DFT results

crystal, symmetry, case, functional, remark, result, measured
AlGa₂InO₆, No. 146, -, DFT (PBE), -, lowest ω_opt(Γ) (< 0 if imaginary) 142.5 cm-1; ε∞ (isotropic average) 4.309; long-wavelength index of refraction (isotropic average) 2.076; Δn (ne − no) -0.053, -
ZnCdMg₂O₄, No. 6, +0.8% biaxial strain in the (001) plane, DFT (PBEsol), -, lowest ω_opt(Γ) (< 0 if imaginary) 77.80 cm-1, -
InHg, No. 166, -1.2% biaxial strain in the (0001) plane, DFT (r2SCAN), "doubtful: the k-mesh, or the interpolation on it, may be too coarse", lowest ω_opt(Γ) (< 0 if imaginary) 60.65 cm-1, -
In₄S₃Se₃, No. 155, "-3.6% biaxial strain in the (10-10) plane, other dimensions held", DFT (PBE), -, lowest ω_opt(Γ) (< 0 if imaginary) 47.14 cm-1, -
RuSnPb₂O₆, No. 123, -, SevenNet-l3i5 (machine-learned potential), -, lowest ω_opt(Γ) (< 0 if imaginary) -98.79 cm-1, -
ZnPb₂Cl₆, No. 139, -, DFT (PBE), -, lowest ω_opt(Γ) (< 0 if imaginary) -70.18 cm-1, -
AlGa₂BAs₄, No. 156, -1.5% uniaxial strain along [1-100], DFT (PBEsol), -, lowest ω_opt(Γ) (< 0 if imaginary) 48.77 cm-1, -
TiTa₃B₄, No. 221, -, PET-OMat-S (machine-learned potential), -, lowest ω_opt(Γ) (< 0 if imaginary) 134.4 cm-1, -
trigonal Te, P3121, -, PBEsol+D3, -, lowest ω_opt(Γ) (< 0 if imaginary) 77.18 cm-1, -
TiPbO₃, No. 221, on the lattice of PbHfO3, DFT (PBEsol), -, lowest ω_opt(Γ) (< 0 if imaginary) -325.9 cm-1; ε∞ (isotropic average) 9.039; long-wavelength index of refraction (isotropic average) 3.006; Δn (ne − no) 0.000, "unstrained TiPbO3 (P4mm): electronic permittivity 7 (300 K), refractive index 2.668 (ceramic, at 633 nm)"
ScInN2, P4/mmm, "-3% uniaxial strain along [110], other dimensions held", DFT (PBEsol), -, lowest ω_opt(Γ) (< 0 if imaginary) 144.1 cm-1, -
LuBaO₂I, No. 63, -, SevenNet-0 (machine-learned potential), -, lowest ω_opt(Γ) (< 0 if imaginary) 31.47 cm-1, -
NbSe₂, No. 166, -, PBE+D3(BJ), -, lowest ω_opt(Γ) (< 0 if imaginary) 147.2 cm-1, -
Sn₂Ge₃Si₃, No. 156, at 4 GPa, DFT (LDA), -, lowest ω_opt(Γ) (< 0 if imaginary) 38.00 cm-1, -
TeMoO6, P4mm, on the lattice of WMoO6, SevenNet-l3i5 (machine-learned potential), -, lowest ω_opt(Γ) (< 0 if imaginary) -119.0 cm-1, -
TiS2, P-3m1, on the lattice of SnS2, DFT (LDA), -, lowest ω_opt(Γ) (< 0 if imaginary) -74.46 cm-1, -